With r²SCAN, we obtain for Y<sub>3</sub>GaS<sub>2</sub> [Immm, No. 71] a density of 4.88 g/cm^3, a ΔE vs. competing phases of 14 meV per atom, a cohesive energy (E<sub>coh</sub>) of 5.30 eV atom⁻¹ and a density of states at the Fermi energy of 0.18 per eV per atom.

Calculations on NbNi4IrCuTe2 [C2/m] with r²SCAN yield a density of 9.84 g/cm^3, a ΔE vs. competing phases of 22 meV per atom, a cohesive energy (E<sub>coh</sub>) of 4.78 eV atom⁻¹ and a density of states at the Fermi energy of 0.44 per eV per atom.